HSE06 ΔSCF on r2SCAN+rVV10 geometries run on surface-hydroxylated m-ZrO₂(1̄11) (4.5 OH_br/nm²), C atom (in C6H6N; bonded to H and 2 C, and to Zr of the surface) of the adsorbed product of the step OH* + aniline → NHPh* + H2O, at a coverage of 0.75/nm² (remark: not checked against measurements; the product may have lower forms) finished: core-level C 1s binding-energy shift (relative to C bonded to H and 2 C in gaseous aniline, 1.39 and 1.40 Å from its heavy neighbours) = -1.40 eV
HSE06 ΔSCF on r2SCAN+rVV10 geometries run on amorphous SiO2 with 4.1 OH per nm², C atom (in a molecule with no bond to the surface; bonded to 3 H and Hf; C-Hf 2.27 Å) of intact adsorbed HfCp2Me2, coverage 0.69 per nm² (remark: not checked against measurements; one small patch, and a learned potential made the glass; the surface is metastable, as it has a lower form) finished: core-level C 1s binding-energy shift (relative to C bonded to 3 H and Hf in gaseous HfCp2Me2) = 0.16 eV
RPBE ΔSCF on r2SCAN+rVV10 geometries run on Mo(110)-(2×1) with 0.5 ML of O in threefold hollow sites, C atom (in C6H18HfN3; bonded to 3 H and N; one of 6 alike) of reacted Hf(NMe2)4 (split into C6H18HfN3 (on Mo and O) and C2H6N (on Mo)), at a coverage of 0.89/nm² (remark: not checked against measurements; other products may be lower) finished: vacuum-referenced C 1s binding-energy shift (work function of the adsorbate-free surface added) vs. C bonded to 3 H and N in gas-phase tetrakis(dimethylamino)hafnium = -0.74 eV
PBEsol ΔSCF on r2SCAN+rVV10 geometries run on clean Rh(111), C atom (bonded to O and 2 C, and to Rh of the surface) of intact adsorbed acetone, at a coverage of 1.01/nm² (remark: not checked against measurements) finished: core-level C 1s binding-energy shift (relative to C bonded to O and 2 C in gaseous acetone, after adding the adsorbate-free surface's work function) = -3.42 eV
PBEsol ΔSCF on r2SCAN+rVV10 geometries run on clean Cu(111), C atom (bonded to 3 H and Si; one of 3 alike) of intact adsorbed SiHMe3, at a coverage of 1.14/nm² (remark: not checked against measurements; the hole is probably overscreened in this small cell) finished: core-level C 1s binding-energy shift (relative to C bonded to 3 H and Si in gaseous SiHMe3, after adding the adsorbate-free surface's work function) = -0.51 eV
PBEsol ΔSCF on r2SCAN+rVV10 geometries run on bare (010) surface of NiSi (space group Pnma, b < a and b < c), C atom (in C4F5; bonded to F and 2 C, and to Si of the surface) of reacted hexafluorobutadiene (split into C4F5 (on Ni and Si) and F (on Si)), at a coverage of 0.89/nm² (remark: not checked against measurements; the thin slab distorts; the surface is metastable, as it has a lower form; other products may be lower) finished: core-level C 1s binding-energy shift (relative to C bonded to 2 C and F in gaseous C4F6, after adding the adsorbate-free surface's work function) = -3.51 eV
PBEsol ΔSCF on r2SCAN+rVV10 geometries run on bare AlN(10-10), C atom (in CH3; bonded to 3 H, and to Al of the surface) of reacted AlMe3 (split into C2H6Al (on Al and N) and CH3 (on Al)), coverage 1.08 per nm² (remark: not checked against measurements; other products may be lower) finished: C 1s CLS (reference: C bonded to 3 H and Al in TMAl gas) = -1.65 eV
PBEsol ΔSCF on r2SCAN+rVV10 geometries run on (2×2)-O/Ru(0001) (0.25 ML, hcp hollow), C atom (in C5H5; bonded to H and 2 C, and to Ru of the surface; C-C 1.43 to 1.47 Å, C-surface Ru 2.24 Å; one of 3 alike) of the adsorbed product of the step RuCp2 → Ru(C5H5)* + C5H5*, at a coverage of 0.99/nm² (remark: not checked against measurements; the product may have lower forms) finished: binding-energy shift ΔE_B of the C 1s level from that of C bound to H, 2 C and Ru in gaseous Cp2Ru after addition of the adsorbate-free surface's work function φ = -0.82 eV
RPBE ΔSCF on r2SCAN+rVV10 geometries run on clean W(110), C atom (in CO; bonded to O, and to 3 W of the surface) of the adsorbed product of the step Mo(CO)6 → Mo(CO)5* + CO*, at a coverage of 0.88/nm² (remark: not checked against measurements; the product may have lower forms) finished: C 1s core-level shift (work function of the adsorbate-free surface added) with respect to C bound to O and Mo in gaseous molybdenum hexacarbonyl = -3.73 eV
PBEsol ΔSCF on r2SCAN+rVV10 geometries run on OH-terminated amorphous Al₂O₃ (7.2 OH nm⁻²), C atom (bonded to H, C and N; 2.2 Å above the adsorbate-free surface's top heavy atom) of intact adsorbed imidazole, at a coverage of 0.90/nm² (remark: not checked against measurements; one small patch, and a learned potential made the glass; the surface is metastable, as it has a lower form) finished: core-level C 1s binding-energy shift (relative to C bonded to H, C and N in gaseous imidazole, 1.37 and 1.37 Å from its heavy neighbours) = 0.53 eV
RPBE ΔSCF on r2SCAN+rVV10 geometries run on pristine NiAl (110) facet, C atom (bonded to O and Mo, and to Ni and Al of the surface; one of 2 alike) of intact adsorbed Mo(CO)6, at a coverage of 1.08/nm² (remark: not checked against measurements; at best metastable, as a reacted form is lower) finished: C 1s core-level shift (work function of the adsorbate-free surface added) with respect to C bound to O and Mo in gaseous molybdenum hexacarbonyl = -3.07 eV
HSE06 ΔSCF on r2SCAN geometries run on beta-Ga2O3 (C2/m), C on O's site next to C on O's site, charge -2, on the O site with 3 Ga at 1.84 to 1.94 Å, atom: C with 1 C at 1.58 Å and 3 Ga at 1.91 to 1.96 Å, part of the defect (remark: such values missed their lab check) finished: C 1s binding energy minus that of interstitial carbon in charge state +4 = -11.06 eV